{"formula": "corundum (aluminum(III) oxide)", "case": "Hg substituting for Al, net spin 1 μB at charge 0 and 0 μB at charge -1", "xc": "DFT-HSE06", "remark": "the carrier changes its orbital on the way; such barriers missed their lab check, and real ones can be far lower", "Marcus barrier for hole capture in charge state -1 [eV]": 0.10}
{"formula": "monoclinic gallium sesquioxide", "case": "S substituting for O adjacent to a vacancy on the O sublattice, on the O site with 3 Ga neighbours at a mean 1.91 Å and the O site with 3 Ga neighbours at a mean 1.91 Å, net spin 0 μB at charge +2 and 1 μB at charge +1, in a metastable form at charge +2", "xc": "HISS", "remark": "one charge is never the lowest (negative U); one vibration describes it poorly; the host also self-traps holes; from an extrapolated curve; such barriers missed their lab check, and real ones can be far lower", "Marcus barrier for hole capture in charge state +1 [eV]": 0.83}
{"formula": "c-diindium trioxide", "case": "H interstitial adjacent to an O interstitial, net spin 1 μB at charge +2 and 0 μB at charge +1, in a metastable form at charge +2", "xc": "HISS", "remark": "the pair isn't bound at some charges; from an extrapolated curve; such barriers missed their lab check, and real ones can be far lower", "Marcus barrier for conduction-band electron capture by the +2 charge state [eV]": 0.26}
{"formula": "diamond cubic Si", "sg": "Fd-3m", "case": "Zn on Si's site next to interstitial O, net spin 0 μB at charge 0 and 1 μB at charge -1, in a metastable form at charge 0", "xc": "DD-r²SCAN", "remark": "such barriers missed their lab check, and real ones can be far lower", "Marcus barrier for conduction-band electron capture by the 0 charge state [eV]": 0.04, "Marcus barrier for hole capture in charge state -1 [eV]": 0.09}
{"formula": "α-quartz silicon(IV) oxide", "sg": "P3221", "case": "Zr substituting for Si adjacent to Zr substituting for Si, net spin 1 μB at charge +1 and 0 μB at charge 0", "xc": "HISS", "remark": "it has rearranged away from the named sites; the pair isn't bound at some charges; one vibration describes it poorly; from an extrapolated curve; such barriers missed their lab check, and real ones can be far lower", "Marcus barrier for hole capture in charge state 0 [eV]": 0.07}
{"formula": "monoclinic hafnium(IV) oxide", "sg": "P21/c", "case": "W substituting for Hf adjacent to a vacancy on the O sublattice, on the O site with 4 Hf neighbours at a mean 2.20 Å, net spin 1 μB at charge +1 and 2 μB at charge 0", "xc": "DFT-HSE06", "remark": "the host also self-traps holes; such barriers missed their lab check, and real ones can be far lower", "Marcus barrier for hole capture in charge state 0 [eV]": 2.48}